First-principles data

Calculations on a Zn atom (bonded to 5 O; 2.83 Å from the defect) at interstitial H (charge +1; as a hydroxyl; nearest metals In at 2.6 Å, Zn at 2.6 Å, Ga at 2.7 Å, In at 2.8 Å and Zn at 2.8 Å) in InGaZnO$_4$ (amorphous, low density, 5.24 g/cm³) with r2SCAN (remark: such values missed their lab check; a learned potential made the glass) yield a nuclear quadrupole coupling constant C_Q of ⁶⁷Zn of 22.4 MHz and an asymmetry η$_Q$ of the quadrupole coupling tensor of 0.19.